We ran optB86b-vdW on a neutral Ta-on-Hf antisite (Ta_Hf) in rhombohedral C2 Hf1 Ta1 V1 (R3m, no. 160) (pure-element reservoirs, 35-atom supercell) (remark: doubtful: it includes the strain energy of another functional's geometry) and found that its energy of formation is 0.02 eV.
We ran DFT (r2SCAN) on substitutional Si on the Sn site (Si_Sn) in monoclinic C1 Ca1 La2 Sn1 (P2/m, no. 10) (1-in-6 replacement) and found that its substitution energy E_sub is 1.15 eV.
We ran DFT (r2SCAN) on a neutral Mn-on-Rh antisite (Mn_Rh) in tetragonal Mn1 Rh2 Ti1 (P4/mmm, no. 123) (32-atom host supercell) and found that its average outward displacement of the defect's nearest neighbors is 0.002 angstrom and its maximum change in position of a host atom is 0.079 angstrom.
When a neutral Se-on-Sb antisite (Se_Sb) in rhombohedral Ag3 Sb1 Se3 (R3̄, no. 148) (pure-element reservoirs, 28-atom supercell) is calculated with PET-OMat-S (machine-learned potential), the energy of formation is 1.62 eV.
We ran hybrid DFT (HSE06) on the (112̄0) face of trigonal Al1 Cu2 Fe1 O4 (P3̄m1, no. 164) (thickness t = 7.0 Å) and found that its magnetization M is 0.62 μB per atom.
When substitutional Pt on the Au site (Pt_Au) (next to 11 Au and 1 Ti) in tetragonal Au8 Ti1 (I4/mmm, no. 139) (1-in-24 replacement) is calculated with DFT (r2SCAN), the substitution energy E_sub is -0.26 eV.
We ran MACE-MPA-0 (machine-learned potential) on the (112̄0) face of rhombohedral Ag1 Cu1 Zn2 (R3̄m, no. 166) (thickness t = 6.9 Å) and found that its surface energy per unit area is 0.89 J/m^2.
We ran hybrid DFT (HSE06) on the (0001) face of rhombohedral Mn1 Pt3 Sb8 (R3̄, no. 148) (thickness t = 11.1 Å) (remark: not the ground state) and found that its electron work function is 4.62 eV.
We ran DFT (r2SCAN) on the (010) surface of GaAlAsSb (Pmc21) (7.2 Å film) and found that its ionisation energy is 4.81 eV.
When a 2D slab of brucite-type H₂CoO₂ (1-layer) is calculated with DFT (r2SCAN), the near-Fermi-level density of states (DOS, window half-width ≈ 0.2 eV) is 0.984 states/eV per atom, the spin polarization ratio near the Fermi energy is -100 % and the maximum local spin moment is 2.708 μ_B.
We ran HSE06+D3 on monoclinic Br1 Cl2 Tl1 (Cm, no. 8) and found that its V/N is 31.1 Å³/atom.
When orthorhombic Ru6 Si1 V5 (Cmmm, no. 65) is calculated with DFT-PBEsol, the V/N is 12.9 Å³/atom.
We ran DFT (r2SCAN) on substitutional Lu on the Ba site (Lu_Ba) (6-fold site) in palmierite-type Ba₃Nb₂O₈ (R3̄m, no. 166) (1-in-12 replacement) and found that its substitution energy E_sub is 1.98 eV.
We ran DFT-PBEsol on neutral O in an interstitial position (Oᵢ) in orthorhombic Nb2 Ni3 Rh3 (Pmmm, no. 47) (32-atom host supercell) and found that its near-Fermi-level density of states (DOS, window half-width ≈ 0.4 eV) is 0.639 states/eV per atom.
We ran hybrid DFT (HSE06) on trigonal Ba1 Co1 La2 (P3̄m1, no. 164) and found that its calculated VBM–CBM gap is 0.00 eV.
We ran WC on tetragonal Bi1 Ca1 (P4/mmm, no. 123) and found that its calculated VBM–CBM gap is 0.00 eV.
We ran BEEF-vdW on tetragonal Ni3 Zn1 (I4/mmm, no. 139) and found that its near-Fermi-level density of states (DOS, window half-width ≈ 0.4 eV) is 1.076 states/eV per atom, its spin polarization ratio near the Fermi energy is -34.84 % and its maximum local spin moment is 0.361 μ_B.
When DyNi2P2 (I4/mmm) is calculated with DFT-PBEsol, the ΔE_f is -1.12 eV atom⁻¹.
When a film with its surfaces parallel to the (110) planes of Ir1 Sc1 Y1 Zn1 (~10 Å thick, outermost Sc replaced by Hf) is calculated with hybrid DFT (HSE06), the near-Fermi-level density of states (DOS, window half-width ≈ 0.2 eV) is 0.577 states/eV per atom.
When a neutral Ga-on-Al antisite (Ga_Al) in orthorhombic Al2 Ga1 Ru3 (Cmmm, no. 65) (pure-element reservoirs, 24-atom supercell) is calculated with DFT-PBEsol, the energy of formation is 0.63 eV.
When substitutional Te on the S site (Te_S) in monoclinic Cu2 Mg1 S1 Se3 Si1 (Cm, no. 8) (1-in-4 replacement) is calculated with DFT (r2SCAN), the substitution energy E_sub is 1.25 eV.
When Ba5SrTa2N6 (Amm2) is calculated with SG4 (remark: doubtful: it includes the strain energy of another functional's geometry), the ΔE_f is -0.79 eV atom⁻¹.
We ran SevenNet-0+D3(BJ) (machine-learned potential) on substitutional I on the S site (I_S) (site 2 of 2) in 4H-zinc sulphide (1-in-16 replacement) (remark: doubtful: the cell, or its vacuum, may be too small for this result) and found that its substitution energy E_sub is 1.01 eV.
When Au6CuAl2 (Fmmm) is calculated with BEEF-vdW, the near-Fermi-level density of states (DOS, window half-width ≈ 0.2 eV) is 0.283 states/eV per atom.